Computed values

Compound; Symmetry; Theory; Shear modulus μ [GPa]; Tensile modulus [GPa]
Ca6Ag2Al; Immm; DFT-r2SCAN; 15; 38
Ca3La4O9; Cc; DFT-r2SCAN; 48; 126